When ScGe2 (space group Cmcm) is calculated with SCAN+rVV10, the DOS near E_F (about ±0.2 eV) is 0.386 states/eV per atom.
We ran MACE-MPA-0 (machine-learned potential) on SnTi4PN2 (space group P-6m2) and found that its formation enthalpy is -1.28 eV atom⁻¹.
We ran CHGNet 0.3.0 (machine-learned potential) on VAlO4 (space group F-43m) (-2% biaxial strain parallel to (001)) (remark: without LO-TO splitting) and found that its highest Γ-point phonon frequency is 953 cm-1.
When Ga3Al2Bi3Sb2 (space group C2) is calculated with DFT-r2SCAN, the formation enthalpy is -0.10 eV atom⁻¹.